compound	symmetry	system	functional	near-Fermi-level density of states (DOS, window half-width ≈ 0.2 eV) [states/eV per atom]
orthorhombic Au₄Pd₃Y(100) slab	Immm	5.9 Å thick layer	GGA-PBEsol	0.492
Ti4Nb4Rh	I4/mmm	(100) surface, 9.6 Å film	HISS	0.673